[r2SCAN+rVV10] CsCl-type RhIn (Pm-3m): calculated density = 11.12 g cm⁻³, formation energy with respect to competing phases = -55 meV atom⁻¹, atomisation energy per atom = 4.77 eV per atom, total DOS at the Fermi energy = 0.63 per eV per atom